| formula | symmetry | case | method | remark | formation enthalpy [eV] |
|---|---|---|---|---|---|
| NbTi5Si6 (niobium titanium silicide) | Immm, no. 71 | neutral nitrogen at an interstitial site, 24-atom simulation cell, with respect to the elemental phases | GAM | doubtful: it includes the strain energy of another functional's geometry | 1.69 |
| Ba3HfFe2O9 (barium hafnium iron oxide) | P-3m1, no. 164 | neutral barium monovacancy (site 2 of 2), 30-atom simulation cell, with respect to the elemental phases | BLYP | doubtful: it includes the strain energy of another functional's geometry | 7.21 |